Simulation summary

r2SCAN+rVV10 gives the reaction O-SiHMe2* + H → O-SiMe2* + H2 (hydrogen abstraction by a radical; following O-H* + SiH2Me2 → O-SiHMe2* + H2; the grafted Si is bonded to one O of the surface) on α-cristobalite SiO₂(101) with a single-silanol surface concentration of 4.9 × 10¹⁴ cm⁻² (slab area 1.63 nm² per cell) a top of the slab's occupied states referenced to vacuum before the step of -7.60 eV, a slab ε_LUMO referenced to the vacuum level (before reaction) of -1.40 eV, an E_HOMO − E_vac of the slab after the reaction step with any gaseous product removed of -4.93 eV and a position of the reacted slab's lowest empty electronic state relative to E_vac after release of any product gas of -2.45 eV.
r2SCAN+rVV10 gives the reaction SbH3(g) → SbH2* + H* (dissociative adsorption) at the two atoms of one dimer (bare Si and bare Si) on otherwise chlorine-covered, 2×1-reconstructed (001) surface of silicon (slab area 2.36 nm² per cell) (remark: its k-points omit Γ, so the gap may be too wide) a top of the slab's occupied states referenced to vacuum before the step of -6.06 eV and a slab ε_LUMO referenced to the vacuum level (before reaction) of -4.90 eV.